Calculated properties

HSE06 hybrid DFT predicts that AuCuO in P21/m (+1% biaxial strain in the (100) plane, other dimensions held) has a mean NN distance of 1.940 Å, a minimum distance from O to its nearest neighbors of 1.873 Å and a longest O bond length in the first coordination shell of 2.073 Å.
GGA-PBEsol gives Mn₃Pt in P4̄m2, tetragonal ((100) biaxial strain, ε_∥ = +4.5%, ε_⊥ = 0) a mean NN distance of 2.616 Å, a minimum distance from Mn to its nearest neighbors of 2.603 Å and a longest Mn bond length in the first coordination shell of 2.824 Å.
r2SCAN meta-GGA gives Al₃LaMg₄ in P4/mmm, tetragonal (same cell size and shape as Mg₄LaGa₃) a mean NN distance of 2.756 Å and an avg. 1NN shell distance (Al site) of 2.690 Å.
HSE06 hybrid DFT gives Ag₃Sc₃Se₄Te₂ in C2/m, monoclinic (shear strain of +3.38% between the [001] and [010] directions) a mean NN distance of 2.744 Å, a minimum distance from Se to its nearest neighbors of 2.668 Å and a longest Se bond length in the first coordination shell of 3.055 Å.
GGA-PBEsol gives PdPt5 in C2/m (on the lattice of CoPt5) a mean NN distance of 2.721 Å and an average Pd-site bond length (12 nearest neighbors) of 2.728 Å.
GGA-PBEsol gives AlCrF₆ in P4/mmm, tetragonal (two-up, one-down spin sequence) a mean NN distance of 1.823 Å.
HSE06 hybrid DFT gives LaO₂TeY in I4mm, tetragonal ((001) biaxial strain, ε_∥ = -2.4%, ε_⊥ = 0) a mean NN distance of 2.486 Å, a minimum distance from Te to its nearest neighbors of 3.416 Å and a longest Te bond length in the first coordination shell of 4.416 Å.
r2SCAN+D3(BJ) gives SnPt2SSe5 in Cm (on the lattice of TiPt2SSe5) a mean NN distance of 2.471 Å and an average Sn-site bond length (6 nearest neighbors) of 2.607 Å.
r2SCAN meta-GGA gives Pt₂S₄TaTe₂ in C2/m, monoclinic ((001) biaxial strain, ε_∥ = +4.5%, ε_⊥ = 0) a mean NN distance of 2.509 Å, a minimum distance from S to its nearest neighbors of 2.412 Å and a longest S bond length in the first coordination shell of 2.488 Å.
GGA-PBEsol gives As₂BaMn₂O in P4/mmm, tetragonal (120° spin spiral) a mean NN distance of 2.399 Å.
r2SCAN meta-GGA predicts that NiO in Cmce, orthorhombic (same cell size and shape as CuO) has a mean NN distance of 1.999 Å and an average Ni-site bond length (4 nearest neighbors) of 2.023 Å.
r2SCAN+D3(BJ) gives 3R-TaS2 in R3m (+1% biaxial strain in the (0001) plane, other dimensions held) a mean NN distance of 2.475 Å, a minimum distance from S to its nearest neighbors of 2.474 Å and a longest S bond length in the first coordination shell of 2.477 Å.
r2SCAN meta-GGA gives Ba₂BrC₂ in C2/c, monoclinic (same cell size and shape as Ba₂C₂I) a mean NN distance of 2.335 Å and an average Br-site bond length (6 nearest neighbors) of 3.607 Å.
r2SCAN meta-GGA predicts that Lu3HfN4 in Cmmm (on the lattice of Y3HfN4) has a mean NN distance of 2.354 Å and an average Lu-site bond length (6 nearest neighbors) of 2.414 Å.
GGA-PBEsol predicts that NiPt₂ in Cmcm, orthorhombic (same cell size and shape as Ir₂Ni) has a mean NN distance of 2.595 Å and an average Pt-site bond length (12 nearest neighbors) of 2.641 Å.
r2SCAN meta-GGA predicts that NTi₂Zn in R3̄m, rhombohedral (under uniaxial strain of +2.4% in the [11̄00] direction, other dimensions fixed) has a mean NN distance of 2.258 Å, a minimum distance from Ti to its nearest neighbors of 2.075 Å and a longest Ti bond length in the first coordination shell of 2.107 Å.